Simulation summary

Calculations on the (11-20) surface of LaYO3 (P3m1) (7.6 Å film) with BLYP yield an ionisation energy of 4.03 eV. With DFT-LDA, we obtain for ordered Cd0.5Hg0.5Te(11-20) surface (R3m, No. 160) (4.7 Å film) a surface formation energy of 0.35 J/m^2. With HSE06@PBE, we obtain for a (11-20) film of KBiS2 (about 10 Å thick, with Na for the outermost K) a CBM depth below vacuum of 3.48 eV. Calculations on FeSi-type ZrSb(001) surface (5.6 Å film) with BLYP yield a density of states N(E) averaged over approximately E_F ± 0.4 eV of 0.547 states/eV per atom.